Simulation summary

## AuFe2NW [P4/mmm]
mBEEF results
remark: not the ground state
energy of formation: -0.01 eV/atom

## Co4GeSc5 [P4/mmm]
PBEsol results
density of states within about 0.2 eV of the Fermi level: 0.479 states/eV per atom
spin polarisation near the Fermi level: 27.62 %
largest spin moment on one atom: 0.567 μB
magnetocrystalline anisotropy (positive for an easy axis): -0.001 meV/atom
magnetocrystalline anisotropy per volume (positive for an easy axis): -0.015 MJ/m³
orbital moment of the most magnetic element: 0.023 μB

## PtS4Zr [C2/m]
HSE06+D3 results
calculated band gap: 1.85 eV

## Mn2MoN [R3m], -2% biaxial strain in the (11-20) plane
r2SCAN results
remark: doubtful
volume: 11.1 Å³/atom

## Hg5S2Te3 [I-4m2], +3.38% shear strain between [001] and [110]
PBEsol results
energy relative to the unstrained cell: 1.760 meV/atom
shear stress: 0.550 GPa

## TaW3S5Te3 [P3m1], -2.25% biaxial strain in the (0001) plane
r2SCAN results
density of states within about 0.4 eV of the Fermi level: 0.221 states/eV per atom

## Cr2GeMo [Ama2], at 6 GPa
SevenNet-0 (machine-learned potential) results
volume: 12.9 Å³/atom

## Cu3AsSe4 [Pc]
PET-MAD-S 1.6 (machine-learned potential) results
bulk modulus: 43 GPa

## C11H13ClN2O [P-1], +0.5% uniaxial strain along [100]
r2SCAN+D3(BJ) results
remark: doubtful
hole mass (harmonic mean over directions): 5.400 m_e

## RaMnTeO6 [P312], at 2 GPa
HSE06 results
net moment: 0.33 μB/atom

## BiO6Pb2Sc [R-3], -0.75% uniaxial strain along [0001]
PBEsol results
energy relative to the unstrained cell: 0.366 meV/atom
uniaxial stress, positive in tension: -0.901 GPa

## In2NSc6 [Fm-3m], +3% biaxial strain in the (111) plane
LDA results
calculated band gap: 0.00 eV

## Y2O3 [Pbca]
HSE06 results
calculated band gap: 6.10 eV
experiment: Y2O3 (Ia-3): band gap 5.6 eV (approximate value)

## Co2NiSi2 [Pmma]
PET-OMat-S (machine-learned potential) results
remark: without LO-TO splitting
top optical phonon: 441 cm-1

## Au5In [P4/mmm]
r2SCAN+rVV10 results
remark: doubtful: it includes the strain energy of another functional's geometry
energy relative to the R32 structure: 27.16 meV/atom

## BeCd7SeTe7 [R3m]
SevenNet-0 (machine-learned potential) results
lowest optical phonon at the zone centre (negative if imaginary): 13.38 cm⁻¹

## B-Ta2O5 [C2/c], -1% biaxial strain in the (100) plane
HSE06 results
longest distance from O to its first shell of neighbours: 2.133 Å
strain normal to the (100) plane: 0.500 %

## ScMnAsO [P4/nmm], spins up-down-up-down
LDA results
remark: doubtful: it includes the strain energy of another functional's geometry
energy relative to the parallel start: 186.0 meV per Mn atom

## dinickel nitride (Ni2N) [P42/mnm]
RPA@r2SCAN results
energy of formation: 0.30 eV/atom

## PSe2 [R-3m]
rVV10 results
energy of formation: 0.09 eV/atom

## Mg2SrTe3 [P-3m1]
MS2 results
mean electron mass: 0.29 m_e

## CoNiRu4Ta2 [P4/mmm], -3% uniaxial strain along [001]
r2SCAN+rVV10 results
density of states within about 0.2 eV of the Fermi level: 0.983 states/eV per atom

## Pt3Rh [Pm-3m], -1.2% biaxial strain in the (001) plane
PBEsol results
remark: without LO-TO splitting
top optical phonon: 218 cm-1

## Bi2O6Zn [Pnnm]
r2SCAN results
energy of formation: -1.04 eV/atom

## plutonium (Pu) [I4/mmm]
AM05 results
density of states within about 0.4 eV of the Fermi level: 2.931 states/eV per atom
largest spin moment on one atom: 3.968 μB

## SnYZn [P63/mmc], +1% biaxial strain in the (0001) plane
PBEsol results
remark: doubtful
energy relative to the unstrained cell: 1.982 meV/atom

## Pt5Ga3 [Pbam]
r2SCAN results
longest distance from Ga to its first shell of neighbours: 3.098 Å

## F6IrZn [R-3]
PBEsol results
density of states within about 0.2 eV of the Fermi level: 0.839 states/eV per atom
spin polarisation near the Fermi level: -96.72 %
largest spin moment on one atom: 0.681 μB

## C2Ga2MnV3 [P-3m1], P-3m1 order with 17% unlike pairs
WC results
density of states within about 0.4 eV of the Fermi level: 0.568 states/eV per atom
spin polarisation near the Fermi level: 1.22 %
largest spin moment on one atom: 2.447 μB

## Ag5Au2 [C2/m]
WC results
density of states within about 0.2 eV of the Fermi level: 0.270 states/eV per atom

## NO2PbTa [P4/mmm], on the lattice of BaTaNO2
LDA results
elastic constant C33: 419.8 GPa
elastic constant C44: 94.46 GPa
Poisson's ratio (Hill average): 0.266
longitudinal speed of sound in a polycrystal: 5.572 km/s
transverse speed of sound in a polycrystal: 3.147 km/s
elastic Debye temperature: 439.4 K

## CuN2O8Sr2 [C2/m]
r2SCAN results
density: 3.896 g/cm³
mean distance to the nearest neighbour: 1.602 Å
lattice constant a: 11.39 Å
lattice constant b: 4.832 Å
lattice constant c: 6.285 Å
β of the conventional cell: 103.4 °